First-principles data

| compound | space group | theory | bulk modulus B [GPa] |
|---|---|---|---|
| ZnAlSbTe | Pmn21 | r2SCAN | 52 |
| Sc4NiAu3 | P4/mmm | r2SCAN | 116 |
| FeB-type HfSi | Pnma | r2SCAN | 159 |
| Zn3MnS4 | No. 115 | r2SCAN | 73 |